Relaxed structures from a DFT study of Zn on B's site in BN (F-43m)

They can include metastable forms, forms that only their symmetry keeps from distorting, and reference structures, such as a clean host or a free molecule. Many lattices were held, and may come from another functional. Learned potentials proposed many of the starting structures, and made any amorphous part.

A supercell with the defect (107 B, 108 N and 1 Zn atoms, charge +1, net moment 2 μB), relaxed in HSE06:
216
Lattice="0 10.8294 0 -10.8294 0 0 0 0 10.8294" pbc="T T T"
B -3.615 -0.001 0.001
B -8.983 1.846 0.005
B -5.413 1.809 -0.001
B -1.837 1.836 -0.001
B -3.622 3.623 0.005
B -9.021 5.416 -0.001
B -5.414 5.415 0.003
B -1.808 5.416 0.001
B -7.207 7.208 0.005
B -3.625 7.204 0.004
B -0.001 7.215 0.001
B -8.994 8.993 -0.001
B -5.414 9.022 0.001
B -1.846 8.983 0.033
Zn -0.018 10.811 0.019
N -6.315 0.905 0.903
N -2.71 0.899 0.902
N -8.087 2.742 0.907
N -4.513 2.71 0.903
N -0.901 2.712 0.901
N -9.925 4.515 0.903
N -6.311 4.519 0.904
N -2.71 4.514 0.904
N -8.12 6.316 0.903
N -4.521 6.309 0.905
N -0.905 6.315 0.904
N -9.931 8.12 0.902
N -6.316 8.119 0.904
N -2.744 8.086 0.909
N -8.117 9.928 0.901
N -4.515 9.925 0.904
N -9.769 1.061 1.035
N -1.05 9.78 1.049
B -8.994 0.001 1.837
B -5.414 -0.001 1.807
B -7.204 1.814 1.81
B -3.613 1.805 1.809
B 0.001 1.836 1.837
B -9.016 3.626 1.81
B -5.412 3.613 1.808
B -1.81 3.615 1.81
B -7.216 5.417 1.808
B -3.615 5.412 1.81
B -0.001 5.416 1.807
B -9.024 7.216 1.808
B -5.417 7.215 1.81
B -1.816 7.203 1.816
B -7.215 9.019 1.81
B -3.626 9.013 1.816
B -0.033 8.984 1.846
B -1.846 10.797 1.846
N -8.096 0.913 2.732
N -4.515 0.903 2.71
N -0.902 0.899 2.71
N -9.917 2.734 2.732
N -6.311 2.713 2.712
N -2.708 2.707 2.708
N -8.117 4.519 2.712
N -4.513 4.511 2.71
N -0.904 4.514 2.71
N -9.927 6.315 2.71
N -6.318 6.316 2.71
N -2.714 6.308 2.714
N -8.123 8.122 2.708
N -4.521 8.115 2.714
N -0.91 8.086 2.743
N -9.931 9.928 2.709
N -6.316 9.925 2.71
N -2.744 9.92 2.744
B -0.001 -0.001 3.614
B -9.018 1.811 3.623
B -5.412 1.806 3.612
B -1.808 1.805 3.613
B -7.216 3.613 3.612
B -3.612 3.61 3.612
B -0.005 3.623 3.622
B -9.023 5.417 3.612
B -5.416 5.414 3.612
B -1.81 5.412 3.615
B -7.22 7.218 3.612
B -3.615 7.214 3.615
B -0.004 7.204 3.625
B -9.025 9.021 3.613
B -5.417 9.02 3.615
B -1.816 9.013 3.626
B -7.207 10.825 3.622
B -3.625 10.825 3.625
N -9.925 0.905 4.513
N -6.312 0.905 4.516
N -2.71 0.903 4.515
N -8.116 2.713 4.516
N -4.512 2.709 4.512
N -0.903 2.71 4.513
N -9.924 4.517 4.516
N -6.316 4.514 4.513
N -2.71 4.511 4.513
N -8.121 6.317 4.512
N -4.515 6.315 4.515
N -0.905 6.309 4.521
N -9.927 8.119 4.515
N -6.318 8.12 4.513
N -2.714 8.115 4.521
N -8.12 9.926 4.513
N -4.521 9.925 4.521
N -0.904 9.925 4.515
B -9.021 0.001 5.413
B -1.808 -0.001 5.414
B -7.215 1.808 5.415
B -3.612 1.806 5.412
B 0.001 1.809 5.413
B -9.022 3.614 5.415
B -5.414 3.611 5.414
B -1.808 3.613 5.412
B -7.219 5.415 5.414
B -3.612 5.414 5.415
B -0.003 5.415 5.414
B -9.023 7.217 5.412
B -5.416 7.217 5.415
B -1.81 7.215 5.417
B -7.216 9.022 5.412
B -3.615 9.02 5.417
B -0.001 9.022 5.414
B -5.414 10.826 5.414
N -8.117 0.905 6.313
N -4.516 0.905 6.312
N -0.903 0.905 6.315
N -9.924 2.712 6.313
N -6.316 2.71 6.316
N -2.712 2.713 6.311
N -8.119 4.514 6.316
N -4.513 4.514 6.316
N -0.904 4.519 6.311
N -9.924 6.313 6.312
N -6.316 6.316 6.316
N -2.71 6.316 6.318
N -8.117 8.118 6.311
N -4.513 8.12 6.318
N -0.904 8.119 6.316
N -9.925 9.926 6.315
N -6.311 9.926 6.311
N -2.71 9.925 6.316
B -10.828 0.002 7.212
B -7.203 0.003 7.203
B -9.019 1.811 7.212
B -5.415 1.808 7.215
B -1.81 1.814 7.204
B -10.826 3.626 7.203
B -7.217 3.612 7.217
B -3.612 3.613 7.216
B -9.022 5.415 7.215
B -5.414 5.415 7.219
B -1.808 5.417 7.216
B -7.216 7.217 7.216
B -3.612 7.218 7.219
B -0.005 7.208 7.207
B -9.016 9.02 7.204
B -5.412 9.022 7.216
B -1.81 9.019 7.214
B -3.622 10.824 7.207
N -9.924 0.905 8.113
N -6.313 0.905 8.117
N -2.732 0.913 8.096
N -8.119 2.71 8.119
N -4.516 2.713 8.116
N -0.908 2.742 8.088
N -9.924 4.517 8.117
N -6.316 4.514 8.119
N -2.712 4.519 8.117
N -8.116 6.313 8.116
N -4.512 6.317 8.121
N -0.903 6.316 8.12
N -9.917 8.098 8.096
N -6.311 8.118 8.117
N -2.708 8.122 8.123
N -8.087 9.922 8.088
N -4.513 9.926 8.119
N -0.901 9.928 8.117
B -5.413 0.001 9.021
B -1.837 0 8.994
B -7.212 1.811 9.019
B -3.624 1.811 9.018
B -0.004 1.846 8.984
B -9.019 3.618 9.019
B -5.415 3.614 9.022
B -1.81 3.626 9.016
B -7.215 5.415 9.022
B -3.612 5.417 9.023
B 0.001 5.416 9.021
B -9.018 7.206 9.018
B -5.412 7.217 9.023
B -1.809 7.216 9.024
B -7.204 9.02 9.016
B -3.613 9.021 9.024
B 0.001 8.993 8.994
B -8.983 10.825 8.983
N -1.036 1.061 9.769
N -9.769 9.794 9.769
N -8.113 0.905 9.924
N -4.514 0.905 9.925
N -9.924 2.716 9.924
N -6.313 2.712 9.924
N -2.732 2.734 9.917
N -8.117 4.517 9.924
N -4.516 4.517 9.924
N -0.903 4.515 9.925
N -9.925 6.316 9.925
N -6.312 6.313 9.924
N -2.71 6.315 9.927
N -8.096 8.098 9.917
N -4.515 8.119 9.927
N -0.902 8.12 9.93
N -6.315 9.926 9.925
N -2.71 9.928 9.93
B -7.212 0.002 10.828
B -10.828 3.618 10.828
B -7.203 3.627 10.826
